Simulation summary

one Pd atom on free-standing monolayer 1H-MoTe2 with one Mo vacancy, at its deepest site by r²SCAN+rVV10 -> distance from the sheet's mid-plane 0.00 angstrom, QB(Pd) -0.21 e, m_Hirshfeld(Pd) 0.06 μ_B, net magnetic moment (spin) 2 μ_B, minimum Pd–Te distance 2.66 angstrom
3C-silicon carbide, interstitial B atom, defect charge +1, conc. 1E20 cm-3, temp. 300 K, relaxation-time approx., w/o free-carrier scattering by HSE06 (partly with r²SCAN force constants) + T-matrix and Boltzmann transport (remark: the same calculation in r2SCAN missed its lab check on dopants that give free carriers; the defect's scattering is probably a little low; may not be converged in the phonon mesh; from a small supercell, whose images affect the defect strongly) -> phonon frequency at 50% cumulative lattice thermal conductivity 3.6 THz, MFP at the 50% point of the phonon thermal conductivity accumulation function 1100 nm
gallium arsenide, Fe on the Ga site by DD-RSH-CAM (remark: this method missed its lab check on levels) -> zero-phonon line energy E_ZPL for capture of an electron by the defect with charge 0 1.16 eV
CH2CC* → CHCC* + H* on Al/Ir-terminated IrAl(110) by optB88-vdW//rev-vdW-DF2 (remark: the same calculation in rev-vdW-DF2 missed its lab check) -> ETS − EIS, with the adsorbed reactant as initial state 1.24 eV
orthorhombic KGa (#62), structure optimized with r2SCAN, axes chosen so that a > c > b by PBEsol + Boltzmann transport with a constant mean free path (remark: the same calculation in r2SCAN missed its lab check; the mean Hall coefficient's sign depends on the scattering that is assumed; may not be converged; so anisotropic that a polycrystal's value can lie far from the mean) -> apparent carrier concentration from the magnitude of the mean Hall coefficient at 295 K 0.117 ×10²² cm⁻³
Ru interstitial in a-Nb2O5, charge q = +3, average of all cells by r²SCAN+rVV10 on r²SCAN geometries (remark: not checked against measurements; a learned potential made the glass) -> energy barrier to migrate 10 Å from the most stable site 2.24 eV
gaseous MoBr2(CO), name: dibromo(carbonyl)molybdenum by binary-encounter-Bethe (BEB) theory on Hartree-Fock orbitals with an ωB97M-V threshold (remark: not checked against measurements; Hartree-Fock's electronic state may differ from DFT's) -> total electron-impact ionization cross section Q_ion(10 eV) 0.273 Å², total electron-impact ionization cross section Q_ion(12 eV) 1.05 Å², total electron-impact ionization cross section Q_ion(15 eV) 3.46 Å², total electron-impact ionization cross section Q_ion(20 eV) 6.96 Å², total electron-impact ionization cross section Q_ion(30 eV) 11.4 Å², total electron-impact ionization cross section Q_ion(50 eV) 14.6 Å²
HF adsorbed on Si-terminated hexagonal MoSi2(10-11) by RPBE//rev-vdW-DF2 (remark: the same calculation in rev-vdW-DF2 missed its lab check) -> surface binding energy of the adsorbate, Eb (negative if bound) -0.07 eV
amorphous InGaZnO_x (In/Ga/Zn molar ratio 4/1/1), Zn atom (bonded to 4 O; 3.62 Å from the defect) at an O vacancy (charge 0; the missing O was bonded to 2 In and 2 Ga; nearest metals Ga at 1.5 Å, Ga at 1.7 Å, In at 2.3 Å, In at 2.4 Å and Ga at 3.4 Å) by r2SCAN (remark: such values missed their lab check; a learned potential made the glass; the structure isn't a minimum in HSE06; the sign means little, as η is near 1) -> QCC C_Q for Zn-67 -24.5 MHz, EFG asymmetry parameter η 0.96
amorphous HfO2 with 6.7 OH per 100 Å² of surface, methoxo(methyl)bis(methylcyclopentadienyl)hafnium adsorbed on a full inhibitor layer of butanethiol (bound by BuSH + OH* → C4H9S* + H2O; 3.3 per nm²), simulation cell cross-section 1.19 nm² by transition-state theory on optB88-vdW//r²SCAN+rVV10 (remark: not checked against measurements; one patch of a glass that a learned potential made; with estimated vibrations) -> Ea(molecular desorption, 250 °C) in the Arrhenius rate law 1.21 eV, base-10 logarithm of the rate constant for desorption of the intact molecule in s⁻¹ at 150 °C 4.3, base-10 logarithm of the rate constant for desorption of the intact molecule in s⁻¹ at 250 °C 7.1, base-10 logarithm of the rate constant for desorption of the intact molecule in s⁻¹ at 350 °C 9.0
β-molybdenum monoboride (#63), monocrystalline with (010) top facet, current flow along [001], zero surface specularity by r²SCAN + a Boltzmann size-effect model (remark: not checked against measurements; its bulk resistivity comes from a calculation that missed its lab check) -> electrical resistivity as a 5 nm thin film at 295 K 15.8 μΩ-cm, electrical resistivity as a 10 nm thin film at 295 K 13.0 μΩ-cm, electrical resistivity as a 20 nm thin film at 295 K 11.5 μΩ-cm
amorphous InGaZnO4, Ga atom (bonded to 4 O; 3.45 Å from the defect) at an O vacancy holding one H (charge -1; as H on metal; the missing O was bonded to 3 In; nearest metals In at 1.9 Å, In at 2.0 Å, In at 2.2 Å, Zn at 3.0 Å and In at 3.1 Å) by r2SCAN (remark: such values missed their lab check; a learned potential made the glass; it may ionize in a larger cell; metals trap two of the electrons, and in HSE06 such forms are almost never as stable as charge +1) -> quadrupole interaction constant C_Q of the ⁷¹Ga nucleus -22.9 MHz, EFG asymmetry parameter η 0.28
In(OH)2(H2O)-NH2 + H2O2 reaction in water (In–N bond oxidation, cluster model of InN), explicit solvation by 3 extra waters, 1 molar etchant, oxidation in more than one elementary step by LC-ωPBE-D3(BJ)/SMD//B3LYP-D4 (remark: this method missed its lab check; the change with temperature is unreliable; the metal has fewer neighbors than in many solids, so may react far more easily than its film; the metal may hold too few waters; ωB97M-V's barriers on metals are below measured ones) -> log10 of the Eyring rate constant per bond (s⁻¹) at 80 °C and 1 M etchant -13.3
SiO2 on Si0.75Ge0.25(001) strained to Si, Si dangling bond (backed by two Si and one Ge, a model of the Pb1 centre) near the interface, 1.0 Å into the Si0.75Ge0.25 from interface 1, total charge 0, reaction: Si-H + HF → Si-F + H2 by HISS (remark: one path at one site in one model; the products have a lower arrangement; not checked against measurements) -> backward barrier 1.70 eV
tetragonal LuZn12 (#139), structure optimized with r2SCAN by r²SCAN with spin–orbit coupling + Boltzmann transport with a constant relaxation time (remark: the same calculation in r2SCAN missed its lab check on Hall coefficients for a constant mean free path; the mean Hall coefficient's sign depends on the scattering that is assumed) -> ordinary Hall coefficient for B ∥ a and ωcτ ≪ 1 at 295 K (RH < 0 for electrons) -2.35 ×10⁻¹⁰ m³/C, normal Hall coefficient at 295 K in a weak magnetic field parallel to c (negative for n-type conduction) 1.14 ×10⁻¹⁰ m³/C, ordinary RH at 295 K (low-field limit, directional average, negative if electron-like) -1.19 ×10⁻¹⁰ m³/C
silicon, S at a substitutional site, net spin moment: 0 μB for charge +2, 1 μB for charge +1 by HISS (remark: such values missed their lab check) -> emission FWHM at 0 K for electron capture in charge state +2 0.08 eV, free-to-bound emission linewidth at 0 K (hole capture in charge state +1) 0.08 eV
gas-phase ion-pair formation e⁻ + MoO(acac)2 → MoO(acac)⁺ + acac⁻ + e⁻, acac: acetylacetonato by r²SCAN-D4//ωB97X-D3(BJ) (remark: not checked against measurements) -> minimum energy thermochemically required for the reaction at 0 K 7.84 eV
adsorbate-free GaP(001) in the 2×4 mixed-dimer structure, reaction AsH3(g) → AsH2* + H* (dissociative adsorption; AsH2 goes to the Ga atom and H to the P atom) at the two atoms of one dimer (bare Ga and bare P), periodic surface cell, 2.36 nm² by r²SCAN+rVV10 -> r(As-Ga), bond formed, in the product geometry 2.44 angstrom, r(H-P), bond formed, in the product geometry 1.42 angstrom
alpha-Al2O3 (R-3c), interstitial Ni, charge 0 by r2SCAN -> ⟨q_Bader⟩ over 2 O atoms at 2.7 Å from the defect centre -1.69 e, O Bader charge (one atom, 2.8 Å from the defect center) -1.69 e, Al Bader charge (one atom, 3.1 Å from the defect center) 2.52 e, Al Bader charge (one atom, 3.2 Å from the defect center) 2.52 e, O Bader charge (one atom, 3.4 Å from the defect center) -1.69 e, O Bader charge (one atom, 3.8 Å from the defect center) -1.68 e
gaseous Ge(OMe)4⁺, doublet, cation of: tetramethoxygermane by ωB97X-D3(BJ) -> E_ZPE 4.536 eV
bare CoSi2(111), ending in a Si-Co-Si trilayer, C atom (in C2H3O; bonded to 3 H and C) of reacted acetic acid (split into C2H3O (on Co and Si) and OH (on Si)), coverage 0.91 per nm² by r²SCAN+rVV10 (remark: other products may be lower) -> minimum C–H bond length 1.09 angstrom, maximum bond distance r_max(C–H) 1.10 angstrom, carbon–carbon bond length 1.49 angstrom, height relative to the topmost heavy atom of the surface before adsorption 2.6 angstrom
orthorhombic Sr3Al2Si2 (#71), relaxed using the r2SCAN functional, a the shortest axis and c the longest by LAK + Boltzmann transport with a constant relaxation time (remark: the same calculation in r2SCAN missed its lab check on Hall coefficients for a constant mean free path; a component's sign depends on the scattering that is assumed; so anisotropic that a polycrystal's value can lie far from the mean; numerically unsure, as it hardly conducts in one direction) -> ordinary Hall coefficient for B ∥ a and ωcτ ≪ 1 at 295 K (RH < 0 for electrons) 11.0 ×10⁻¹⁰ m³/C, weak-field ordinary Hall coefficient at 295 K with the magnetic field along the b axis 1.67 ×10⁻¹⁰ m³/C, normal Hall coefficient at 295 K in a weak magnetic field parallel to c (negative for n-type conduction) 5.52 ×10⁻¹⁰ m³/C, ordinary RH at 295 K (low-field limit, directional average, negative if electron-like) 6.06 ×10⁻¹⁰ m³/C
monoclinic P21/c phase of Hf0.5Zr0.5O2 with 3.12% uncompensated vacancies on the O sublattice, fully relaxed, single Hf16Zr16O62 SQS by HSE06 (remark: not checked against measurements) -> theoretical energy gap (counting any defect levels) 1.78 eV
aluminum nitride, Ti on the Al site, most stable geometry for each charge state by HSE06 (remark: not checked against measurements) -> lowest diagonal component of the elastic dipole tensor in its principal axes, for charge state +1 and a Fermi level at the valence band edge (positive if it swells the crystal) 1.3 eV, intermediate principal value of the elastic dipole tensor (positive = expansive) for charge state +1, Fermi level at the VBM 1.3 eV, largest eigenvalue of the defect force-dipole tensor at charge +1, with the Fermi level at the valence band edge (positive when the defect expands the lattice) 7.3 eV